First-principles data

crystal  space group  functional  density of states at the Fermi level [per eV per atom]
In5 Sn6 Sr4  Cmc2₁, No. 36  r²SCAN  0.26